Al₃Ni₂Ti (No. 123) (with the lattice vectors of CoNi₂Al₃) was studied in MS-PBEl, where its theoretical E_gap equals 0.00 eV.
Be₃Ba₃As₂PH₃ (No. 146) was studied in SCAN+rVV10, where its theoretical E_gap equals 1.74 eV.